Calculated properties

Crystal  Space group  Method  Result
intermetallic Y3Ru2Sn  P4/mmm, no. 123  r²SCAN  formation energy -0.48 eV/atom
K3Sc2CrSe6 (potassium scandium chromium selenide)  C2/m, no. 12  r2SCAN+rVV10  average QTAIM charge of K 0.78 e; average QTAIM charge of Sc 1.82 e; average QTAIM charge of Cr 1.31 e; average QTAIM charge of Se -1.22 e
intermetallic Y2Ag3AuAl4  P-4m2, no. 115  r²SCAN  ε1 at 633 nm -5.4; imaginary part of the relative permittivity at 633 nm 7.7
Nb3La2O8S2  Pnnm, no. 58  r²SCAN  m*h,∥c 3.9 m₀
RbRa2BiO5 (rubidium radium bismuth oxide)  Immm, no. 71  r²SCAN  minimum bismuth–oxygen bond distance d_min 2.12 Å; minimum radium–oxygen bond distance d_min 2.68 Å; minimum rubidium–oxygen bond distance d_min 3.28 Å
intermetallic Zr3IrAu2Zn3  P-62m, no. 189  r²SCAN  ε2^inter(3 eV) 16; ε2^inter(5 eV) 8.9
SrPd4As6  C2/c  r²SCAN  Sr-4d N(EF) per eV per Sr atom 0.005; Pd-4d N(EF) per eV per Pd atom 0.013; As-4s N(EF) per eV per As atom 0.004; As-4p N(EF) per eV per As atom 0.033
intermetallic ScAgInSn  Pmmm, no. 47  r²SCAN  principal component of the electric field gradient at the indium site 9.54 ×10²¹ V/m²; asymmetry parameter of the electric field gradient at In 0.77; magnitude of the In quadrupole coupling constant 178 MHz; highest In NQR frequency 28.2 MHz; principal component of the electric field gradient at the tin site 21.5 ×10²¹ V/m²; asymmetry parameter of the electric field gradient at Sn 0.28